Calculated properties

a-In–Ga–Zn–O with cation ratio In:Ga:Zn = 1:4:1, Ga atom (bonded to 4 O; 3.13 Å from the defect) at interstitial H (charge -1; as H on metal; nearest metals Ga at 1.7 Å, Zn at 1.9 Å, Zn at 2.6 Å, Ga at 3.1 Å and Ga at 3.3 Å)
functional: r²SCAN
remark: not checked against measurements; a learned potential made the glass; usually not the lowest form at this charge; without the cell's charged background, about 0.2 eV higher per unit of positive charge; with the core hole its sign may differ
initial-state chemical shift of the Ga 1s binding energy from its mean in the defect-free film: 0.39 eV
Ga 1s binding energy shift in the initial-state approximation, relative to the same atom without the defect: -0.01 eV

amorphous In-Ga oxide (In:Ga = 1:1), Ga atom (bonded to 4 O; 3.46 Å from the defect) at an O vacancy holding one H (charge -1; as H on metal; the missing O was bonded to 1 In and 2 Ga; nearest metals Ga at 1.7 Å, In at 2.0 Å, Ga at 3.0 Å, Ga at 3.5 Å and Ga at 3.5 Å)
functional: r²SCAN
remark: not checked against measurements; a learned potential made the glass; it may ionize in a larger cell; metals trap two of the electrons, and in HSE06 such forms are almost never as stable as charge +1; includes a lasting rearrangement of the glass; without the cell's charged background, about 0.2 eV higher per unit of positive charge; with the core hole its sign may differ
initial-state chemical shift of the Ga 1s binding energy from its mean in the defect-free film: 0.15 eV
Ga 1s binding energy shift in the initial-state approximation, relative to the same atom without the defect: 0.16 eV